DFT results

compound; case; functional; remark; isotropic hyperfine interaction with the ²⁹Si nucleus [MHz]; axial component b of the ²⁹Si hyperfine tensor (A∥ = a + 2b) [MHz]
Si-I; cadmium substitutional (Cd_Si), charge -1, spin 1/2, about Cs symmetry, nucleus: Si with 4 Si at 2.35 to 2.36 Å, 6.07 Å from the atom with the most spin, mean of 2 alike; DD-PBE0 on HSE06 geometries; "sensitive to the k-mesh; the isotropic part lacks core polarization"; -9.14; -3.50